First-principles data

AuCu6Zn (P4/mmm), on the lattice of NiCu6Zn; optB88-vdW; computed VBM–CBM gap: 0.0 eV
InB4PSb3As (P1); GW (G0W0@HSE06); computed VBM–CBM gap: 1.4 eV